{"formula": "F in the asymmetric 52.2° Σ75 GB with boundary planes (3 -4 0) and (2 -11 10) in CsCl-structure NiAl", "case": "minimum-energy arrangement found, solute density 3.25 atoms nm⁻²", "xc": "DFT (r2SCAN)", "remark": "not checked against measurements; the solute changed the boundary's structure; a lower structure may exist", "average segregation energy per solute atom relative to the most stable site in bulk NiAl (negative if bound) [eV]": -3.49}